Computed values

gaseous Hf(SiMe3)(OMe)3, name: trimethoxo(trimethylsilyl)hafnium by ωB97M-V//ωB97X-D3(BJ) (remark: not checked against measurements; the ion is at best metastable; a dipole-bound anion wouldn't show in this basis) => adiabatic electron affinity -0.38 eV
gaseous RhI, name: rhodium monoiodide by ωB97M-V//ωB97X-D3(BJ) (remark: not checked against measurements) => adiabatic electron affinity 1.67 eV
gaseous GeH2(NCO), name: dihydrido(isocyanato)germanium by ωB97M-V//ωB97X-D3(BJ) (remark: not checked against measurements) => adiabatic electron affinity 2.42 eV
gaseous ScCl2(OMe2), name: dichloro(dimethyl ether)scandium by ωB97M-V//ωB97X-D3(BJ) (remark: not checked against measurements; a ground state's spin is unsure; spin-contaminated) => adiabatic electron affinity 0.12 eV
gaseous SeS, name: selenium monosulfide by PBE0-D3(BJ)//ωB97X-D3(BJ) (remark: this method's mean absolute error is over its lab check's limit) => adiabatic electron affinity 1.77 eV
gaseous Zr(SMe)3, name: tris(methanethiolato)zirconium by ωB97M-V//ωB97X-D3(BJ) (remark: not checked against measurements) => adiabatic electron affinity 0.99 eV
gaseous AlMe2(O2CH), name: (formato)dimethylaluminium by B2GP-PLYP-D3(BJ)//ωB97X-D3(BJ) (remark: not checked against measurements; the ion is at best metastable) => adiabatic electron affinity -0.17 eV, E(neutral) − E(anion) at the anion's equilibrium geometry 1.32 eV
gaseous C8H10N (SMILES [CH2]N(C)c1ccccc1) by ωB97M-V//ωB97X-D3(BJ) (remark: not checked against measurements) => adiabatic electron affinity 0.24 eV